Simulation summary

We ran DFT (r2SCAN) on the recoil ejection of H from the surface of Si(111), with one H on each top Si atom, then modified (added H: 6.9 per nm²) (kick along the outward normal to the H atom, which has 1 H-Si bond to the surface and is outermost, 1.15 nm² cell at 0 K) (remark: Bader's method divides the host's own bonds unreliably) and found that its pre-recoil average Bader net charge of the silicon atoms bonded to it is 1.91 e.